[HSE06 + transition-state theory with r2SCAN prefactors] an O vacancy in amorphous InGaZnO4 of low density (5.53 g/cm³), 168-atom sample no. 6 (remark: a learned potential made the glass; not checked against measurements): log10 of the defect diffusion coefficient in cm²/s for charge state +2 at 100 °C = -19.4, log10 of the defect diffusion coefficient in cm²/s for charge state +2 at 200 °C = -15.7, log10 of the defect diffusion coefficient in cm²/s for charge state +2 at 300 °C = -13.2, log10 of the defect diffusion coefficient in cm²/s for charge state +2 at 400 °C = -11.5